Ga₃Al₂N₂P₃ (I-4m2), neutral lithium interstitial (Liᵢ), 50-atom supercell, referenced to the pure elements | r2SCAN+SOC (remark: doubtful: it includes the strain energy of another functional's geometry) | ΔEf: -0.31 eV
In4GaAs4Sb (Imm2), (010) surface, 8.6 Å film | GGA-PBEsol | VBM depth below vacuum: 4.65 eV
Re-Pt-Fe compound RePtFe₂ (C2/m) | BLYP (remark: not the ground state; doubtful: it includes the strain energy of another functional's geometry) | enthalpy of formation: 0.11 eV atom⁻¹
HfZrSi₄ (hafnium zirconium silicide) (P-1) | rSCAN | DOS near EF (about ±0.4 eV): 0.270 states/eV per atom
InAlPSb (P2₁/m) | MS0 | DOS near EF (about ±0.4 eV): 0.294 states/eV per atom
Ca4ZnAl (P4/mmm), (110) surface, 5.2 Å film | GGA-PBEsol | theoretical energy band gap: 0.00 eV
Ca-Au-Ga compound Ca₂AuGa (Amm2) | HISS | DOS near EF (about ±0.2 eV): 0.653 states/eV per atom | mean magnitude of the group velocity on the Fermi surface: 5.451 10⁵ m/s
SrCuMnSe₃ (strontium copper manganese selenide) (Cmcm), neutral selenium vacancy (V_{Se}) (3-fold site), simulation box of 36 atoms | HSEsol | M_tot per cell: 26.02 Bohr magnetons | maximum site-projected spin moment: 4.500 Bohr magnetons
Mg₄AsSe₂I (I-4) | HLE17 | conduction-band effective mass: 0.23 m_e
Ag2VAsO6 (P-1), Ti substituting for As, 1 in 4 | r²SCAN | substitution energy: -4.09 eV
KRb₅Au₂Br₄ (potassium rubidium gold bromide) (C2/m) | r²SCAN | theoretical energy band gap: 3.71 eV
(11-20)-oriented Nb₂V₂CN₃ surface (P3m1), d_slab = 4.3 Å | SevenNet-l3i5 (machine-learned potential) | E_surf: 2.06 J/m²
Mg-Ga compound Mg₈Ga (I4/mmm), substitutional tin impurity at the gallium site (Sn_{Ga}), substituted fraction x = 1/8 | r²SCAN | unit-cell edge length a: 9.407 Å | lattice constant c: 4.406 Å | ⟨d⟩ from the doped site to its 12 NNs: 3.136 Å | relative variation of the volume per atom: 0.593 %
Sc-Ru-In compound ScRuIn (I4mm) | r2SCAN+D3(BJ) | enthalpy of formation: -0.55 eV atom⁻¹
U-Fe-Pt-Ga compound U₃Fe₂PtGa₃ (P3), substitutional gold impurity at the iron site (Au_{Fe}) (next to 6 Ga and 3 U), substituted fraction x = 1/6 | GGA-PBEsol (remark: doubtful) | substitution energy: 0.04 eV
YNi₆Ge₆ (yttrium nickel germanide) (P6/mmm) | PET-OMat-S (machine-learned potential) | elastic modulus C44: 43.28 GPa | Poisson's ratio (Hill): 0.325 | isotropic aggregate VP: 4.999 km s⁻¹ | aggregate shear-wave velocity VS: 2.547 km s⁻¹ | Debye temperature derived from elastic moduli: 352.1 K
PuSb₂ (plutonium antimonide) (Cmce), (110) slab, d_slab = 6.5 Å | PBEsol+SOC | work function Φ: 3.91 eV
Ga2AlP2Sb (Fmmm) | SevenNet-l3i5 (machine-learned potential) | cell volume per atom: 19.0 A^3/atom
(010)-oriented TbSeO₃Cl surface (Pnma), d_slab = 3.5 Å | HISS (remark: doubtful: it includes the strain energy of another functional's geometry) | E_surf: 0.47 J/m²
(110)-oriented L21 TiRu₂Ge surface, d_slab = 6.4 Å | r²SCAN (remark: doubtful) | DOS near EF (about ±0.2 eV): 0.687 states/eV per atom
CuCrS₂ (copper chromium sulfide) (R3m), neutral chromium vacancy (V_{Cr}), simulation box of 28 atoms | GGA-PBEsol | average outward relaxation of the first-neighbor shell around the defect: 0.023 Å | maximum atomic displacement in the host lattice: 0.225 Å
Al₃B₅P₅As₃ (P3m1), substitutional sulfur impurity at the phosphorus site (S_{P}) (site 1 of 5), substituted fraction x = 1/15 | r²SCAN (remark: doubtful: the cells may differ in a second way, such as a distortion that only some of them made, so their differences needn't come from the stated change) | ⟨d⟩ from the doped site to its 4 NNs: 2.279 Å
Y-Au-In compound YAuIn (P31m), neutral indium-on-yttrium antisite (In_{Y}), simulation box of 27 atoms | GGA-PBEsol | DOS near EF (about ±0.4 eV): 0.421 states/eV per atom
Mg-Pt-Ag-Ga compound MgPtAgGa (F-43m), substitutional cadmium impurity at the magnesium site (Cd_{Mg}), substituted fraction x = 1/8 | r2SCAN+SOC (remark: doubtful: it includes the strain energy of another functional's geometry) | substitution energy: 0.99 eV